Simulation summary

Q: What does HSE06 give for orthorhombic CsK₂AgS₂ (#58)?
A: The calculated band gap is 3.36 eV.

Q: What does HSE06 give for RbLiB2Br8 (R-3)?
A: The calculated band gap is 5.98 eV.